r2SCAN+rVV10 run on α-cristobalite SiO2(101) surface with 4.9 single silanol groups per nm², band of the antisymmetric deformation of CH3 bonded to N (the higher in wavenumber of 2 such; 3 modes per cell) at the reacting site after the step O-Hf(C5H5)(NMe2)2* → O-HfH(C5H5)(NMe2)* + MeN=CH2 (earlier: HfCp(NMe2)3 binds at O-H and loses NMe2 as HNMe2), 1.6 nm² supercell (remark: such values missed their lab check in r2SCAN+rVV10; the product may have lower forms) finished: intensity-weighted mean harmonic frequency = 1489 cm⁻¹, harmonic frequency with H replaced by D = 1070 cm⁻¹
r2SCAN+rVV10 run on adsorbate-free Si(001)-(2x1), band of the rock of CH3 bonded to Si (mixed with the wag of SiH2 bonded to C and Ge; 2 modes per cell) at the reacting site after the step SiH3CH3(g) → SiH2CH3* + H* (at neighbouring atoms of two dimers in one row (bare Ge and bare Ge)), 2.4 nm² supercell (remark: the product may have lower forms) finished: intensity-weighted mean harmonic frequency = 855 cm⁻¹, harmonic frequency with H replaced by D = 668 cm⁻¹
PBEsol at r2SCAN's lattice run on zincblende SeZn, H in an interstitial position (H_{i}), charge +1, C3v symmetry, local vibrational mode: the 2nd highest of 2, a bend or wag of H across its bond to Se, 2-fold degenerate finished: harmonic vibrational frequency (64-site supercell, single k-point) = 353 cm⁻¹
RPBE at r2SCAN's lattice run on monoclinic HfO2 in P21/c, No. 14, H in an interstitial position adjacent to Nb at the Hf position (H_{i}–Nb_{Hf}), charge 0, C1 symmetry, local vibrational mode: the 2nd highest of 3 finished: wave number within the harmonic approximation = 1206 cm⁻¹